Computed values

DFT (r2SCAN) predicts that Cs2Ru4AsP3 [Amm2] has a polycrystalline shear wave velocity of 2.285 km/s and a θD^el of 264.4 K. hybrid DFT (HSE06) predicts that the (11-20) surface of MgB [R-3m] (9.4 Å film) (remark: doubtful) has a density of states N(E) averaged over approximately EF ± 0.2 eV of 0.285 states/eV per atom. SevenNet-0 (machine-learned potential) predicts that neutral V_O in Zr6C3O2 [C2/m] (33-site supercell, all Δμ = 0 relative to the elemental phases) has an energy of formation of 4.99 eV. hybrid DFT (HSE06) gives hafnium lead carbide MAX phase a density of states N(E) averaged over approximately EF ± 0.4 eV of 0.322 states/eV per atom. r2SCAN-L predicts that a neutral Se vacancy (site 2 of 6) in In2Ga2Se3Te [Pm] (32-atom cell) has a computed maximum gap around the Fermi energy of 0.445 eV and a computed E_LUMO − E_HOMO of 0.445 eV. DFT (PBEsol) predicts that the (11-20) surface of Ru3Ni [P-6m2] (8.0 Å film) has a surface energy σ of 3.44 J m⁻². DFT (r2SCAN) gives Ag4GaSnSb2 [Pmm2] a computed bandgap of 0.00 eV. MACE-MPA-0 (machine-learned potential) gives MgPb2S3(100) surface [Immm] (t_film = 7.9 Å) a surface energy σ of 0.34 J m⁻². optB88-vdW predicts that LaRhSi2 [P21/m] (remark: doubtful: it includes the strain energy of another functional's geometry) has an E_form of -0.81 eV atom⁻¹. DFT (PBEsol) predicts that FePd2Cu(100) surface [I4/mmm] (t_film = 5.8 Å) has a density of states N(E) averaged over approximately EF ± 0.2 eV of 0.997 states/eV per atom, a DOS spin polarization near EF of -75.01 % and a maximum local spin moment of 3.318 μB. DFT (r2SCAN) gives neutral Sn_Pt (11-fold site) in Pt5AlSn [P4/mmm] (28-site supercell, all Δμ = 0 relative to the elemental phases) an energy of formation of 0.06 eV. DFT (PBEsol) gives Pb_Al (next to 8 Al, 2 Mo and 2 Nb) in TaNbMoAl9 [Fmm2] (1 in every 27 substituted) a density of states N(E) averaged over approximately EF ± 0.4 eV of 0.370 states/eV per atom. DFT-LDA gives a sheet of Ta2AgF12 [P-1] (1 layer) an E_form of -3.06 eV atom⁻¹. DFT (r2SCAN) predicts that RbAgHgTe2 [C2/m] has a smallest interatomic separation of 2.756 Å. r2SCAN+D3(BJ) gives a 2D sheet of ordered Sn0.5Ge0.5Se2 [C2/c] (1 ML) an electron affinity χ of 5.48 eV. hybrid DFT (HSE06) gives TiV5Mn4(101) surface [P4/mmm] (t_film = 11.2 Å) a workfunction of 3.93 eV. HISS gives the (11-20) surface of KScSe2 [R-3m] (3.9 Å film) a computed bandgap of 3.75 eV. hybrid DFT (HSE06) gives the (11-20) surface of HfWN [P3m1] (6.2 Å film) a workfunction of 3.18 eV. hybrid DFT (HSE06) predicts that the (100) surface of Sr8Ca [I4/mmm] (12.4 Å film) has a workfunction of 2.58 eV. HISS predicts that Mg3HfZr12 [P4/mmm] has a density of states N(E) averaged over approximately EF ± 0.4 eV of 0.817 states/eV per atom. PET-OMat-S (machine-learned potential) predicts that Rb2NiH4(100) surface [I4/mmm] (t_film = 11.7 Å) has a surface energy σ of 0.20 J m⁻². DFT (r2SCAN) predicts that the (110) surface of AuAgCuIn3 [C2/m] (14.1 Å film) has a density of states N(E) averaged over approximately EF ± 0.2 eV of 0.338 states/eV per atom. DFT (r2SCAN) predicts that Sn_Al (site 1 of 2) in ordered Sc0.375In0.25Al0.375N [P2/m] (1 in every 6 substituted) has a cell parameter a of 5.399 Å, a unit-cell parameter b of 6.278 Å, a length of lattice vector c of 5.402 Å, an average of the 6 shortest interatomic distances from the doping site of 2.177 Å and a lattice volume change on a per-atom basis of 2.426 %. HSE03 predicts that Pt_Pd in CaPdSi [P21/c] (1 in every 8 substituted) has a density of states N(E) averaged over approximately EF ± 0.4 eV of 0.308 states/eV per atom.